Simulation summary

According to PBEsol, Ti at the Σ3 (111)[1-10] symmetric tilt grain boundary (coherent twin) in fcc Ir (1.3 solute atoms per nm²) (remark: the same calculation in r2SCAN missed its lab check) has an E$_{seg}$ at the most stable site (reference: most stable site in bulk Ir, negative = bound) of -0.13 eV.